DFT results

Interstitial O in hexagonal La2O3 (charge 0, 6-fold O site, Ci symmetry slightly distorted from C_2h) was studied in DFT-r2SCAN, where its O-O bond distance at the defect site equals 1.454 Å and its net spin magnetic moment equals 0 μB. W on Hf's site next to interstitial O in HfZrO4 (Pc) (polar orthorhombic phase, Hf and Zr in alternate (001) planes, charge +2, at a 3-fold site of O, C1 symmetry) was studied in PBEsol at r2SCAN's lattice, where its O-O bond distance at the defect site equals 1.433 Å.